Crystal  Case  Functional  Result
isolated Lu⁰–Hg⁰ atom pair  lowest electronic state found  scalar-relativistic r2SCAN  gap from the lowest to the next electron configuration found with the atoms 1 Å apart 0.05 eV; gap from the lowest to the next electron configuration found with the atoms 1.1 Å apart 0.33 eV; gap from the lowest to the next electron configuration found with the atoms 1.2 Å apart 0.52 eV; gap from the lowest to the next electron configuration found with the atoms 1.3 Å apart 0.74 eV; gap from the lowest to the next electron configuration found with the atoms 1.4 Å apart 0.93 eV; gap from the lowest to the next electron configuration found with the atoms 1.5 Å apart 0.53 eV
an isolated pair of neutral Lu atoms  lowest electronic state found  scalar-relativistic r2SCAN  gap from the lowest to the next electron configuration found with the atoms 1.3 Å apart 0.47 eV; gap from the lowest to the next electron configuration found with the atoms 1.4 Å apart 0.62 eV; gap from the lowest to the next electron configuration found with the atoms 1.5 Å apart 0.61 eV; gap from the lowest to the next electron configuration found with the atoms 1.6 Å apart 0.41 eV; gap from the lowest to the next electron configuration found with the atoms 2.2 Å apart 0.03 eV; gap from the lowest to the next electron configuration found with the atoms 2.4 Å apart 0.05 eV